First-principles data

## Cu2InAlSe4 [I-4, no. 82]
r²SCAN results
electron DOS effective mass: 0.11 mₑ
conduction band effective density of states Nc at 300 K: 9e+17 cm⁻³
energy offset of the second conduction band from the first: 1.49 eV
effective mass of holes: 1.0 mₑ
mdh*: 2.3 mₑ
VB effective density of states at 300 K: 9e+19 cm⁻³

## Ag2NiF4 [Pbam]
r2SCAN+U results
electron DOS effective mass: 0.53 mₑ
conduction band effective density of states Nc at 300 K: 9.7e+18 cm⁻³
E(next same-spin CB) − E(lowest CB): 1.33 eV
effective mass of holes: 4.2 mₑ
mdh*: 4.5 mₑ
VB effective density of states at 300 K: 2.4e+20 cm⁻³